zircon (ZrSiO4), phosphorus–vacancy complex (P_Si–Va_Zr), charge state -1 by r²SCAN => average net Bader charge of 2 oxygen atoms at a distance of 1.4 Å from the defect centre -1.46 e, average net Bader charge of 2 oxygen atoms at a distance of 2.5 Å from the defect centre -1.43 e, average net Bader charge of 2 oxygen atoms at a distance of 2.8 Å from the defect centre -1.48 e, Bader charge of one O atom 2.9 Å from the defect center (lower value of the 2 types at that distance) -1.43 e, O QTAIM charge (single atom, 2.9 Å from the defect centre, higher-valued of 2 site types there) -0.79 e, net Bader charge of one zirconium atom located 3.3 Å from the centre of the defect 2.75 e
In-Ga-Zn oxide (amorphous, 1:2:1 metal atomic ratio), Ga atom (bonded to 4 O; 3.09 Å from the defect) at an O vacancy holding one H (charge +1; as H on metal; the missing O was bonded to 1 In, 1 Ga and 1 Zn; nearest metals Zn at 2.0 Å, Ga at 2.0 Å, In at 2.9 Å, Ga at 3.1 Å and Ga at 3.2 Å) by LAK on r2SCAN geometries (remark: such values missed their lab check; a learned potential made the glass) => ⁷¹Ga quadrupole coupling constant (C_Q) 19.7 MHz
hydroxylated rutile SnO2(110), with 4.7 terminal OH and 4.7 bridging OH per nm², reaction O-H* + Sn(NEtMe)4 → O-Sn(NEtMe)3* + HNEtMe (first ligand exchange), 1.29 nm² cell by HSE06-D3(BJ)//r2SCAN+rVV10 (remark: not checked against measurements; sensitive to the slab's thickness) => best-site reaction energy including product desorption, from separated reactants to separated products (best of the sites found) -1.40 eV
the reaction IrO(CH2CHCHCH2)* → Ir(CH2CHCHCH2)* + O* on Ir(211) by harmonic transition-state theory on optB88-vdW//rev-vdW-DF2 (remark: the same calculation in rev-vdW-DF2 missed its lab check on barriers) => log10(kf/s⁻¹) at 200 °C 7.9, log10(kf/s⁻¹) at 300 °C 8.8, log10(kf/s⁻¹) at 400 °C 9.5, log10 kb (s⁻¹ per site, unit coverages) at 300 °C 2.7
O3 adsorbed on GaN(10-10), with one F on each top Ga and one H on each top N, coverage 1.01 per nm², intact by r2SCAN+rVV10 => surface preparation energy (distortion to the adsorption geometry) 0.01 eV, energy cost of distorting the adsorbate from its free geometry to its adsorbed geometry 0.00 eV, ΔE_int of the deformed adsorbate and slab -0.47 eV, E_ads,nl (nonlocal dispersion part of the adsorption energy) -0.16 eV, adsorption-induced change in zero-point energy 0.03 eV, highest-frequency harmonic mode of the adsorbate 1244 1/cm
a-Ga-Zn-O (cation ratio Ga:Zn = 1:1), O atom (bonded to 1 Ga and 3 Zn; to 1 Ga and 2 Zn without the defect; 3.10 Å from the defect) at interstitial H (charge -1; as H on metal; nearest metals Zn at 1.6 Å, Zn at 1.7 Å, Ga at 2.8 Å, Ga at 3.3 Å and Zn at 3.4 Å) by LAK on r2SCAN geometries (remark: such values missed their lab check; a learned potential made the glass; usually not the lowest form at this charge; includes a lasting rearrangement of the glass; the sign means little, as η is near 1) => C_Q (e²qQ/h) of ¹⁷O -2.27 MHz
clean Ge(100)-p(2×2) buckled-dimer surface after addition of 6.3 F atoms per nm², recoil ejection of GeF from the surface, recoil: 6.209 eV to whole GeF, direction: outward normal, Ge-Ge bonds to surface: 3, depth of group's Ge below highest atom: 1.64 Å, cell: 1.28 nm², temperature: 0 K, one trajectory by r2SCAN molecular dynamics => potential energy change ΔV at 155.4 fs along the trajectory 4.29 eV, potential energy change ΔV at 191.36 fs along the trajectory 4.59 eV
the gas-phase oxidative addition RhCl(CO) + HBr → RhHBrCl(CO) by ωB97X-D3(BJ) => internuclear distance R(Br-H) of the ruptured bond in the reaction product 2.83 Å, Mayer's bond order for the ruptured bromine-hydrogen bond in the reaction product 0.00, length of the newly formed Rh–Br bond in the product 2.38 Å, Mayer bond order between the newly bonded Rh and Br atoms in the product 0.95, length of the newly formed Rh–H bond in the product 1.49 Å, Mayer bond order between the newly bonded Rh and H atoms in the product 0.90
Si on C's site near the interface of SiO2 on 4H-SiC(11-20), 2.0 Å into the 4H-SiC from interface 1, at a site bonded to 4 Si by HISS (remark: one site in one model; shallow levels aren't counted; includes a wider rearrangement of the stack) => stable charge state at the VBM of 4H-SiC 2 e, stable charge state at the CBM of 4H-SiC -1 e
gas-phase reaction Rh(Me-amd)(CO)2 → Rh(Me-amd)(CO) + CO, Me-amd: N,N'-dimethylacetamidinato by a collision-limit estimate on ωB97M-V//PBE0-D3(BJ) (remark: not checked against measurements) => log10(k∞,max/s⁻¹) at 300 °C 0.4
step Ni(CH2CHCH2)2* + H* → Ni(CH2CHCH2)* + CH3CHCH2* on the Ni-terminated δ-Ni2Si(100) surface (axis setting b < a < c) by r2SCAN+rVV10//rev-vdW-DF2 (remark: this method puts whole depositions too far uphill) => reaction energy E_rxn, non-interacting separate adsorbates -0.59 eV
gas-phase reaction MgCp(NMe2) → MgCp + NMe2 by a collision-limit estimate on ωB97M(2)//PBE0-D3(BJ) (remark: not checked against measurements) => log10(k∞,max/s⁻¹) at 200 °C -12.3, log10(k∞,max/s⁻¹) at 300 °C -7.0, log10(k∞,max/s⁻¹) at 400 °C -3.2
cubic InAl3P4 (indium aluminum phosphide) (P-43m), substitutional iron impurity at the aluminum site (Fe_Al), alloy with ordered site occupancies by r2SCAN with HSE06 band edges (remark: a charge may not be stable; this method missed its lab check) => highest stable defect charge state 1 e
As_Se in free-standing monolayer 1T-SnSe2 by r2SCAN+rVV10 (remark: the same atoms are lower as another defect; one charge is never the lowest in HSE06 (negative U); such values missed their lab check) => (+/0) donor level above the valence band 0.66 eV, (+/0) donor level below the conduction band 0.45 eV, (+1/0) charge transition level relative to the vacuum level -5.68 eV
one NH3 molecule on free-standing monolayer 1H-MoS2 with a vacancy of one Mo and all its six S neighbours, at the transition state for passing through by HSE06-D3(BJ) on r2SCAN+rVV10 geometries (remark: the gas bonds to the opening on its way, and may stay there; the molecule can also react with the sheet) => μ_anti,max (PAW sphere) 1.15 Bohr magnetons, largest on-site moment in the PAW sphere, magnitude 1.23 Bohr magnetons, theoretical E_LUMO − E_HOMO at Γ (74 sheet atoms per periodic cell) 0.83 eV
FeAl (Pm-3m), in shear on (112) along [-1-11], other stresses relaxed by r²SCAN (remark: a lower, probably false magnetic state was set aside; run without spin, though a magnetic state lies lower at the highest stress; past the first instability in r2SCAN) => Fe–Fe distance for the most elongated Fe–Fe neighbor pair under 26.2% shear strain 3.308 Å, Fe–Fe distance for the most elongated Fe–Fe neighbor pair under 27.1% shear strain 3.324 Å, Fe–Fe distance for the most elongated Fe–Fe neighbor pair under 28% shear strain 3.342 Å
a-In-Ga-O (cation ratio In:Ga = 1:2), O atom (bonded to 3 Ga; 3.76 Å from the defect) at interstitial H (charge -1; as H on metal; nearest metals In at 1.8 Å, In at 2.0 Å, Ga at 2.7 Å, Ga at 2.9 Å and Ga at 3.0 Å) by HSE06 on r2SCAN geometries (remark: such values missed their lab check; a learned potential made the glass; usually not the lowest form at this charge) => C_Q (e²qQ/h) of ¹⁷O 5.82 MHz
the aqueous cleavage of the Si-N bond of Si(NH2)F2-NHSiH3 (a cluster model of silicon nitride) by OH⁻ with N(CH3)4⁺, 3 further explicit waters, etchant at 1 mol/L, its parts already together, associative path by ωB97M-V/C-PCM//B3LYP-D4 (remark: this method missed its lab check; the vibrations don't confirm a saddle) => free energy of TS1 (Si–O formation with H transfer) relative to the isolated reactants at 25 °C 40.1 kJ mol⁻¹
surface reaction Hf(NH)Cl3(ads) + H(ads) → Hf(NH)Cl2(ads) + HCl(ads) on Hf/N-terminated HfN(100) by RPBE//rev-vdW-DF2 (remark: freeing the products takes more than this barrier; the path's real top is probably higher; only an estimate, as no saddle converged; a reactant or product has no intact minimum) => barrier height from the separately adsorbed reactants 3.14 eV
HZO (Pc), carbon–tungsten complex (C_O–W_Hf), polar orthorhombic phase, Hf and Zr in alternate (001) planes, charge -1, spin 1/2, on the O site with 1 Hf and 2 Zr at a mean 2.11 Å, about C1 symmetry, nucleus: Zr with 6 O at 2.05 to 2.25 Å and 1 C at 2.22 Å, 3.17 Å from the atom with the most spin by DD-PBE0 on HSE06 geometries (remark: hardly checked against measurements for such a metal; the isotropic part is numerically unsure by about 3 MHz; the isotropic part lacks core polarization) => ⁹¹Zr isotropic hyperfine coupling constant 8.97 MHz
V_O+NH near the interface of amorphous ZrO2 on amorphous Al2O3, distance from interface 1 into the amorphous Al2O3: 0.1 Å by HSE06 (remark: one site in one model) => total spin magnetization in charge state +2 0.00 Bohr magnetons
gas-phase dissociative electron attachment e⁻ + AlMe2(CH2tBu) → AlMe(CH2tBu) + CH3⁻ by CCSD(T)//ωB97X-D3(BJ) (remark: not checked against measurements) => thermodynamic energy threshold E_thr at 0 K 3.47 eV
zinc blende ZnS, hydrogen at an interstitial site (H_i), net spin moment: 0 μB for charge +1, 1 μB for charge 0 by HSE06 (remark: one charge is never the lowest (negative U)) => (+/0) donor level above the valence band 2.73 eV, (+/0) donor level below the conduction band 0.65 eV
TiSi2O6 (amorphous), one CO2 molecule, at one cell's bottleneck, in a ring of 2 Ti, 4 Si and 6 O atoms, centred 2.3 Å from the nearest atom of the undisturbed glass, closest contact C to O 2.51 Å, at the transition state by r2SCAN+rVV10 (remark: a learned potential made the glass; bonds of the glass change; for the intact gas, which may also react with the glass) => net Bader charge on the molecule -0.05 e, maximum intramolecular bond length d_max 1.173 Å, maximum host-atom displacement 0.84 Å, glass strain energy 0.46 eV